DFT results

| Crystal | Space group | System | Functional | Result |
|---|---|---|---|---|
| matlockite-type bismuth oxyiodide | - | (001) in-plane biaxial strain of +0.8% | r2SCAN+D3(BJ) | energy relative to the unstrained cell 1.219 meV/atom; mean in-plane stress, positive in tension 1.063 GPa |
| ScGaGeSiO7 | P1 | - | r2SCAN | volume 11.3 Å³/atom |